DFT results

* tetragonal V-Cr-Ag compound V$_{3}$Cr$_{5}$Ag$_{2}$ (P4/nmm): DFT (r2SCAN) formation energy 0.04 eV per atom
* Ba2CuTe3 (P21/c): DFT (r2SCAN) volume 36.2 Å³ per atom
* trigonal MoP$_{2}$S$_{2}$ (P3m1): r2SCAN+rVV10 shear modulus 30 GPa, Young's modulus 73 GPa
* monoclinic Pd$_{2}$AuGaO$_{5}$ (palladium gold gallium oxide) (C2/m): r2SCAN+rVV10 computed band gap 0.00 eV